Calculated properties

According to vdW-DF-cx, WReSe4 (space group P-6m2) has an electronic density of states near the Fermi level (within about 0.2 eV) of 0.559 states/eV per atom.

According to r2SCAN meta-GGA, HfWCSi (space group #160) has a D_calc of 11.74 g/cm³, a mean NN distance of 2.290 Å, a lattice parameter along the a axis of 3.243 Å, a c-axis length of 18.75 Å and a mean distance d_avg of the 3 nearest atoms from the Hf site of 2.245 Å.